## adsorbate-free α-Al2O3(0001), top Al atom (originally bonded to 3 O) carrying 1 OCH3 (the surface has 1 H on its O atoms), 1.37 nm² cell
r2SCAN+rVV10 results
Bader charge of the Al atom: 2.58 e
total Bader charge of the ligands: -0.87 e
outward displacement of the Al atom: 0.56 Å
length of the Al atom's shortest bond to the surface: 1.73 Å
number of the Al atom's remaining bonds to the surface: 3

## α-AlF3(01-12) at its sixfold site, top Al atom (originally bonded to 6 F), 1.92 nm² cell
r2SCAN+rVV10 results
Bader charge of the Al atom: 2.66 e
length of the Al atom's shortest bond to the surface: 1.84 Å